Task: estimate the r2SCAN result for In2CuCa8 (C2/m, monoclinic).
Answer: 3d-projected electron count per Cu site in the occupied bands 9.9, centre of gravity of the occupied Cu 3d states with respect to the Fermi energy -2.66 eV, 5s-projected electron count per In site in the occupied bands 1.7, centre of gravity of the occupied In 5s states with respect to the Fermi energy -5.17 eV, 5p-projected electron count per In site in the occupied bands 3.9 and centre of gravity of the occupied In 5p states with respect to the Fermi energy -1.10 eV

Task: estimate the r2SCAN result for VCe8S17 (C2/m, monoclinic).
Answer: m_h* (∥ b) 5.8 m0, hole effective mass at 4° from the c axis 10 m0 and m_h at 4° to the (100) plane normal 33 m0

Task: estimate the r2SCAN+rVV10 result for AlK8Sb4 (Fd-3m, cubic).
Answer: avg. Bader charge (K) 0.72 e, avg. Bader charge (Al) 1.43 e and avg. Bader charge (Sb) -1.81 e

Q: What does r2SCAN with spin–orbit coupling give for ZrCuCsS3 (Cmcm, orthorhombic)?
A: The spin splitting of the valence band is 0.00 meV, the spin-splitting parameter α of the valence band is 0.00 eV Å, the spin-splitting energy ΔE (CB) is 0.00 meV and the spin-splitting parameter α of the conduction band is 0.00 eV Å.

Q: What does r2SCAN give for CrCoTe6 (R-3, rhombohedral)?
A: The product of resistivity and electron mean free path along the least favourable axis is 44.9 ×10⁻¹⁶ Ω m².

Q: What does r2SCAN give for Al2TaTi3 (P-3m1, trigonal)?
A: The real part ε_1 of the complex permittivity for 633 nm light is 3.9 and the ε″(633 nm) is 25.

Task: estimate the r2SCAN with spin–orbit coupling result for Cu2S3O12 (C2/c, monoclinic).
Answer: spin splitting of the valence band 0.00 meV, spin-splitting parameter α of the valence band 0.00 eV Å, spin-splitting energy ΔE (CB) 0.00 meV and spin-splitting parameter α of the conduction band 0.00 eV Å

Q: What does r2SCAN give for Rh7Ba3B2 (R-3m, rhombohedral)?
A: The interband imaginary permittivity ε″ at 0.5 eV is 79, the interband imaginary permittivity ε″ at 0.75 eV is 54, the interband imaginary permittivity ε″ at 1 eV is 40, the interband imaginary permittivity ε″ at 1.25 eV is 31, the interband imaginary permittivity ε″ at 1.5 eV is 21 and the interband imaginary permittivity ε″ at 2 eV is 16.

Task: estimate the r2SCAN result for PdNb4Ta3 (Pmmm, orthorhombic).
Answer: single-crystal elastic constant C44 60.5 GPa, single-crystal elastic constant C55 54.4 GPa and single-crystal elastic constant C66 48.5 GPa

Q: What does r2SCAN give for Ce(SeO3)2 (P21/c)?
A: The single-crystal elastic constant C46 is 6.1 GPa.

Task: estimate the r2SCAN+U result for Mn3OF5 (C2/m, monoclinic).
Answer: m_e* at 22° from the ab-plane normal 2.7 m0 and electron effective mass at 8° from [10−1] 6.9 m0

Q: What does r2SCAN+rVV10 give for NbICl3 (Immm)?
A: The a-axis hole effective mass is 4.2 m0.

Task: estimate the r2SCAN result for Sn6CaSr (P-6m2, hexagonal).
Answer: intraband plasma frequency 5.46 eV, root-mean-square Fermi velocity 8.78 ×10⁵ m/s, electrical resistivity times electron MFP 15.7 ×10⁻¹⁶ Ω m², smallest intraband plasma frequency 3.88 eV, largest principal plasma frequency 7.70 eV and resistivity–mean free path product along the best axis 8.82 ×10⁻¹⁶ Ω m²

Task: estimate the r2SCAN+rVV10 shifted to the HSE06 gap result for RuSiON5H12F7 (Pc).
Answer: refractive index n at 41° from [100] (λ = 589 nm) 1.54, refractive index n_b at 589 nm 1.55 and n (λ = 589 nm, E at 20° to c) 1.92

Q: What does r2SCAN give for Ga2Au4MgLa (R-3m, rhombohedral)?
A: The CIE L* is 83, the CIELAB a* is 2, the b* value is 5 and the CIE 1976 a,b chroma is 6.

Task: estimate the r2SCAN result for Au8Cr (I4/mmm, tetragonal).
Answer: real part ε_1 of the complex permittivity for 633 nm light -11 and ε″(633 nm) 9.1

Task: estimate the r2SCAN result for CuPt2Pd2 (R-3m, rhombohedral).
Answer: DOS(E_F) 1.16 per eV per atom

Task: estimate the r2SCAN result for HoV6Sn6 (P6/mmm).
Answer: single-crystal elastic constant C11 254 GPa, single-crystal elastic constant C12 75.1 GPa, single-crystal elastic constant C13 59.9 GPa, single-crystal elastic constant C33 268 GPa and single-crystal elastic constant C44 80.2 GPa

Q: What does r2SCAN give for PbCdEu (P6_3mc, hexagonal)?
A: The magnetic moment per atom is 2.34 μB/atom.

Task: estimate the r2SCAN result for IrFeMn6 (P4/mmm, tetragonal).
Answer: intraband plasma frequency 3.11 eV, root-mean-square Fermi velocity 3.52 ×10⁵ m/s, electrical resistivity times electron MFP 19.8 ×10⁻¹⁶ Ω m², smallest intraband plasma frequency 3.06 eV, largest principal plasma frequency 3.13 eV and resistivity–mean free path product along the best axis 19.4 ×10⁻¹⁶ Ω m²

Q: What does r2SCAN give for PdLaGe (I4_1md, tetragonal)?
A: The real part ε_1 of the complex permittivity for 633 nm light is -3.4 and the ε″(633 nm) is 9.5.

Task: estimate the r2SCAN result for ScZn2In (P4/mmm).
Answer: 3d-projected electron count per Sc site in the occupied bands 2.2, centre of gravity of the occupied Sc 3d states with respect to the Fermi energy -1.44 eV, 3d-projected electron count per Zn site in the occupied bands 10, centre of gravity of the occupied Zn 3d states with respect to the Fermi energy -7.26 eV, 5s-projected electron count per In site in the occupied bands 1.4 and centre of gravity of the occupied In 5s states with respect to the Fermi energy -5.76 eV

Task: estimate the r2SCAN result for Au3Ag6Pd2 (P-1, triclinic).
Answer: Pd 4d PDOS at E_F (states/eV/Pd atom) 0.31, Ag 4d PDOS at E_F (states/eV/Ag atom) 0.042 and Au 5d PDOS at E_F (states/eV/Au atom) 0.077

Task: estimate the r2SCAN result for AlY2SiC (P2_1/m, monoclinic).
Answer: single-crystal elastic constant C11 174 GPa, single-crystal elastic constant C12 58.6 GPa, single-crystal elastic constant C13 54.7 GPa, single-crystal elastic constant C22 195 GPa, single-crystal elastic constant C23 44.8 GPa and single-crystal elastic constant C33 148 GPa

Q: What does r2SCAN give for Ba5In2Al3Sn (P-6m2)?
A: The 3p-projected electron count per Al site in the occupied bands is 2.5, the centre of gravity of the occupied Al 3p states with respect to the Fermi energy is -2.38 eV, the 5s-projected electron count per Sn site in the occupied bands is 1.7, the centre of gravity of the occupied Sn 5s states with respect to the Fermi energy is -6.22 eV, the 5p-projected electron count per Sn site in the occupied bands is 4.2 and the centre of gravity of the occupied Sn 5p states with respect to the Fermi energy is -0.84 eV.

Task: estimate the r2SCAN result for Co2ZrHf (Cmcm, orthorhombic).
Answer: magnitude of the Hf spin magnetic moment with spin-orbit coupling 0.20 μ_B, magnitude of the Zr spin magnetic moment with spin-orbit coupling 0.21 μ_B, magnitude of the Co spin magnetic moment with spin-orbit coupling 1.47 μ_B and net spin moment μ_S from a spin-orbit calculation 1.92 μB per formula unit

Q: What does r2SCAN shifted to the HSE06 gap give for zircon-type HoAsO4?
A: The refractive index for 589 nm light polarised normal to the c axis is 1.78 and the refractive index n in the crystallographic c direction at λ = 589 nm is 1.88.

Task: estimate the r2SCAN result for Rh4CuGa3 (R-3m).
Answer: E_form -0.63 eV/atom

Task: estimate the r2SCAN result for Ta9O25As (I-4, tetragonal).
Answer: 2p-projected electron count per O site in the occupied bands 4.9 and normalized first moment of the occupied O 2p projected density of states about the VBM -2.48 eV

Task: estimate the r2SCAN result for HfMn3Li4S8 (R-3m, rhombohedral).
Answer: avg. Bader charge (Li) 0.90 e, avg. Bader charge (Mn) 1.34 e, avg. Bader charge (Hf) 2.27 e and avg. Bader charge (S) -1.24 e

Task: estimate the r2SCAN result for Sr6AgAu (P-31c).
Answer: mean Sr Bader volume 38.5 Å³, mean Ag Bader volume 69.0 Å³ and mean Au Bader volume 72.4 Å³

Q: What does r2SCAN+rVV10 give for La3InSe2 (Immm)?
A: The interband imaginary permittivity ε″ at 3 eV is 5.0 and the interband imaginary permittivity ε″ at 5 eV is 5.3.